{"formula": "10^15 cm⁻³ Zn-doped CuI from growth at 300 °C and anion share 0.85", "xc": "VASP (PBEsol with hybrid band edges)", "log10 of the holes per cm³": 19.13, "acceptor level [eV]": 0.150, "log10 of the compensating charge per cm³": 17.55}
{"formula": "GaAs grown in a hydrogen ambient (10^−1 bar, 750 °C, anion share 0.5) with Be at a doping level of 10^19.4 cm⁻³ and given a post-growth anneal at 400 °C", "xc": "Our DFT code (r2SCAN)", "log10 of the holes per cm³": 19.40, "supersaturation [eV]": -0.554}